Simulation summary

formula	space group	system	theory	remark	ionization potential [eV]	measured
Te₂Se	R3m, No. 160	2D form, 2 monolayers	r2SCAN+D3(BJ)	doubtful	5.84	-
Ca₂HfO₄	Pbam, No. 55	(100) surface, 5.7-Å-thick slab	r²SCAN	-	5.23	-
GaAlN₂	Pna2₁, No. 33	(010) surface, 12.6-Å-thick slab	PBEsol	-	5.94	-
copper metagermanate	-	neutral O-site vacancy (V_{O}) (site 2 of 3) in a sheet, supercell size: 30 atoms	r2SCAN+rVV10	not the ground state; doubtful	6.50	-
TlBr	P63/mmc	(11-20) surface, 11.2 Å film	TASK	-	5.50	-
MgCd₄O₅	I4̄, No. 82	(100) surface, 11.8-Å-thick slab	HSE03	-	6.20	-
Y₂ScGaN₄	C2/m, No. 12	(010) surface, 6.5-Å-thick slab	HSE06	-	3.74	-
CdTe	Pmmn	(100) surface, 11.5 Å film	N12	-	5.15	CdTe (F-43m): ionisation energy = 5.9 eV (photoemission threshold)